Simulation summary

Crystal; Symmetry; Functional; Result
Ba2Zn(BO3)2; C2/m; hybrid DFT (HSE06); "theoretical minimum direct band gap 5.70 eV; theoretical fundamental gap including spin–orbit effects 5.69 eV"
CaRhZnSi2; I-4m2; DFT (r2SCAN); "interband ε2 at 3 eV 12; interband ε2 at 5 eV 7.0"
BaMoOF4; Pbcm; r2SCAN+U; "band-gap shift per unit pressure -35.0 meV/GPa; theoretical dE_g/d ln V 1.50 eV; theoretical direct band gap deformation potential ∂Eg,dir/∂ln V 1.50 eV; logarithmic volume derivative of the magnetic moment 0.02; bulk modulus B 42.7 GPa"
RbTlSiSeS2; C2/m; r2SCAN+rVV10; "electron effective mass mn* (density of states) 1.8 mₑ; effective conduction band density of states (300 K) 5.9e+19 per cm³; E_CB2 − E_CB1 0.76 eV; effective hole mass 1.0 mₑ; density-of-states mass md* for holes 3.5 mₑ; effective valence band density of states (300 K) 1.7e+20 per cm³"
BaRhPdSn2; P4/nmm; DFT (r2SCAN); "number of 5p electrons per barium atom in filled states 6.0; occupied Ba 5p band center relative to the Fermi level -13.42 eV; number of 4d electrons per rhodium atom in filled states 8.5; occupied Rh 4d band center relative to the Fermi level -2.36 eV; number of 4d electrons per palladium atom in filled states 9.4; occupied Pd 4d band center relative to the Fermi level -3.10 eV"
PtRuO4; Cmmm; DFT (r2SCAN); "⟨V_Bader⟩(Pt) 12.3 Å^3; ⟨V_Bader⟩(Ru) 10.7 Å^3; ⟨V_Bader⟩(O) 10.3 Å^3"
Pd12Sn3Sb; P4/mmm; DFT (r2SCAN); incompressibility 166 GPa
ordered MnI1.5Cl0.5; C2/m; hybrid DFT (HSE06); largest sphere-integrated Mn moment magnitude 4.52 μ_B
CdFeSnO4; Imma; r2SCAN+U; theoretical fundamental gap including spin–orbit effects 0.00 eV
TiMo2C2; C2/c; DFT (r2SCAN); "shortest Mo–C bond length 2.07 Å; shortest Ti–C bond length 2.07 Å"
YPtP; P63/mmc; DFT (r2SCAN); mean interband ε″ (800–2500 nm) 22
ThAgAsO; P4/nmm; r2SCAN shifted to the HSE06 gap; "theoretical absorption onset relative to the band gap 0.31 eV; photon energy at which the direct absorption coefficient reaches 10 μm⁻¹ 2.22 eV; direct absorption coefficient at 589 nm 5.2 per μm; ideal solar cell efficiency η (thickness L = 0.5 μm, direct absorption) 8.8 %"